First-principles data

Crystal; Space group; Theory; Remark; Highest zone-center phonon frequency [cm-1]
cubic Sr2Si; Fm-3m, cubic; PET-OMAD-S (machine-learned potential); without LO-TO splitting; 183